First-principles data

When In₃AlGa₂As₃Sb₃ in P31m, trigonal is calculated with PBEsol, the shear modulus (Hill average) is 26.90 GPa, the Young's modulus (Hill average) is 69.13 GPa, the highest zone-centre vibration of the computed cell is 331.3 cm⁻¹, the energy of mixing from InGaAsSb and InAlAsSb in the P3m1 structure is 0.761 meV/atom, the Poisson's ratio (Hill average) is 0.285 and the Vickers hardness (empirical estimate) is 4.062 GPa.
When FePd2Ni6 in C2/m is calculated with EAM (force field), the volume is 12.0 Å³/atom.